Computed values

With r2SCAN+rVV10, we obtain for MnO8Tc2 in C2/m a dNN(Tc–O) of 1.69 Å and a dNN(Mn–O) of 2.07 Å.
Calculations on Hg3CdS4 in I-42m with r2SCAN+rVV10 yield a dNN(Cd–S) of 2.53 Å and a dNN(Hg–S) of 2.55 Å.
With r2SCAN+rVV10, we obtain for Br2Cl2HgTl2 in C2/m a dNN(Hg–Cl) of 2.58 Å, a dNN(Hg–Br) of 2.88 Å and a dNN(Tl–Cl) of 3.04 Å.
Calculations on HInSe2 in Pc with r2SCAN+rVV10 yield a dNN(H–Se) of 1.48 Å and a dNN(In–Se) of 2.53 Å.
With r2SCAN, we obtain for Cu2MgS2Se2Si in C2 a dNN(Si–S) of 2.16 Å, a dNN(Cu–S) of 2.28 Å, a dNN(Si–Se) of 2.29 Å and a dNN(Mg–S) of 2.47 Å.
Calculations on AlSbTeZn in R3m with r2SCAN+rVV10 yield a dNN(Zn–Sb) of 2.60 Å, a dNN(Al–Sb) of 2.64 Å and a dNN(Al–Te) of 2.66 Å.
Calculations on AsCdCs in P4/nmm with r2SCAN+rVV10 yield a dNN(Cd–As) of 2.80 Å and a dNN(Cs–As) of 3.60 Å.
Calculations on ordered SnSe0.5S0.5 in R3m with r2SCAN+rVV10 yield a dNN(Sn–S) of 2.68 Å and a dNN(Sn–Se) of 2.76 Å.